DFT results

compound  symmetry  functional  magnetic moment [μB per atom]
InNi3  P63/mmc, hexagonal  vdW-DF  0.00